Calculated properties

Within r2SCAN, Na7O26Ti13 (P-1) (remark: the magnetic order is undecided) is found to have a net magnetic moment of 0.2 μB/atom.